DFT results

Pd$_{4}$Se(100) (P$\bar{4}$2$_{1}$c) grown on SrBiO$_{3}$(011) (P2$_{1}$/c) by r2SCAN+rVV10 → minimum interfacial distance 2.02 Å, interfacial dipole 1.26 eV
BN(0001) (P6$_{3}$/mmc) with a PbBrF(001) (P4/nmm) overlayer by r2SCAN+rVV10 with HSE06 band edges → valence band lineup (PbBrF measured from BN) -0.82 eV
P63/mmc BN(0001) on Fddd BaAu2P4(011) by r2SCAN+rVV10 with HSE06 band edges → valence band lineup (BN measured from BaAu$_{2}$P$_{4}$) -2.18 eV, conduction band lineup (BN measured from BaAu$_{2}$P$_{4}$) 2.57 eV
P4/mmm NbRu(111) on Cmc21 Cs2S3(110) by r2SCAN+rVV10 (remark: this method failed a lab check: work of separation) → work of interfacial separation 1.82 J m⁻²
interstitial Na at the Ge/Si(001) interface, incorporated dose: 1.69x10^14 at/cm2 by HSE → energy of an interstitial in Si away from the interface, relative to the main interface site 0.28 eV, E(interstitial at interface) − E(main interface site) 0.00 eV, energy of an interstitial in Ge away from the interface, relative to the main interface site 0.07 eV
AuSn(0001) (P6$_{3}$/mmc) grown on SiGe(110) (F$\bar{4}$3m) by r2SCAN+rVV10 (remark: this method failed a lab check: work of separation) → work of interfacial separation 1.60 J m⁻²
hydrogen on an interstitial interface site of a TiN(001) film on Si(001), incorporated dose: 1.35x10^14 at/cm2 by HSE (remark: an idealized interface; the same calculation in r2SCAN failed its lab check) → electron SBH 0.65 eV, φ$_{B}$,p 0.50 eV
Pd$_{3}$Sn/a-HfO$_{2}$ by r2SCAN with HSE06 band edges (remark: a learned potential made the glass; doubtful) → p-type SBH 3.457 eV
Cmcm VB(010) on F-43m CdSe(110) by r2SCAN+rVV10 with HSE06 band edges (remark: this method failed a lab check: a barrier's change between two metals on one substrate) → n-type SBH -0.32 eV, p-type SBH 1.71 eV
GaAs(110) (F$\bar{4}$3m) with a P(010) (Cmce) overlayer by r2SCAN+rVV10 with HSE06 band edges → valence band lineup (P measured from GaAs) 0.57 eV, conduction band lineup (P measured from GaAs) -0.35 eV
In0.25Al0.75P/Ge0.90625Sn0.09375 on Ge(110) by HSE06+SOC → valence band lineup (In$_{0.25}$Al$_{0.75}$P measured from Ge$_{0.90625}$Sn$_{0.09375}$) -1.686 eV, calculated band gap of In$_{0.25}$Al$_{0.75}$P 2.155 eV, calculated band gap of Ge$_{0.90625}$Sn$_{0.09375}$ 0.364 eV
TaAl$_{3}$/InP(100) stack by r²SCAN → interface energy 0.99 J m⁻²
Nb$_{3}$Os/H-terminated diamond(110) stack by r²SCAN → interface energy 1.93 J m⁻²
P63/m Ba4Ta2O9(10-12) on I41/amd ZrSiO4(100) by r2SCAN+rVV10 → work of interfacial separation 0.77 J m⁻², minimum interfacial distance 1.94 Å, interfacial dipole -1.17 eV
YCu$_{5}$/Si(100) stack by r²SCAN → interface energy 0.40 J m⁻²
Fe$_{3}$Ge/CdSe(000$\bar{1}$) stack by r2SCAN with HSE06 band edges (remark: this method failed its lab check) → n-type SBH 0.44 eV, p-type SBH 0.97 eV
Co$_{2}$B(101) (I4/mcm) grown on PdP$_{2}$O$_{6}$(210) (Pmna) by r2SCAN+rVV10 (remark: this method failed a lab check: work of separation) → work of interfacial separation 1.96 J m⁻²
CdZnTe$_{2}$(001) (P$\bar{4}$m2) [zincblende (100)] grown on ThOSe(001) (P4/nmm) by r2SCAN+rVV10 → work of interfacial separation 0.26 J m⁻², minimum interfacial distance 2.68 Å, interfacial dipole 0.32 eV
Ga substituting for Ge at the NiGe(101)/Ge(111) interface, incorporated dose: 1.79x10^14 at/cm2 by r²SCAN (remark: an idealized interface; this method failed its lab check) → energy of the impurity replacing Ge in the third atomic layer of NiGe with respect to the main interface site 0.12 eV, site energy when replacing germanium in the interior of NiGe, with the main interface site taken as zero 0.30 eV
TaRu(101) (P4/mmm) grown on ThSe$_{2}$(100) (Pnma) by r2SCAN+rVV10 (remark: this method failed a lab check: work of separation) → work of interfacial separation 1.67 J m⁻²
crystalline Re$_{3}$Cr/a-Al$_{2}$O$_{3}$, with 7 O/nm² at the interface by r2SCAN with HSE06 band edges (remark: a learned potential made the glass; doubtful) → p-type SBH 3.254 eV
Cu(100) (Fm$\bar{3}$m) grown on Ir$_{3}$Si(001) (I4/mcm) by r2SCAN+rVV10 → work of interfacial separation 4.83 J m⁻², minimum interfacial distance 2.49 Å, work function difference (Cu minus Ir$_{3}$Si) -0.84 eV
crystalline TaZr/a-HfSiO$_{4}$, with 2 O/nm² at the interface by r2SCAN with HSE06 band edges (remark: a learned potential made the glass; doubtful) → p-type SBH 4.846 eV
LaZn/AlN(10$\bar{1}$0) stack by r²SCAN → interface energy 1.34 J m⁻²